Calculated properties

compound & space group & system & method & result \\
\hline
Fe2BP3O12 & P63/m, no. 176 & (0001) slab, Fe-terminated, with 3 O beneath & r2SCAN+U & outer atoms move out from slab middle (Fe) -0.68 Å \\
arsenopyrite-type rhodium diphosphide & P21/c, no. 14 & (1 0 0) slab, P-terminated, with Rh beneath & r²SCAN & outer atoms move out from slab middle (P) -0.12 Å \\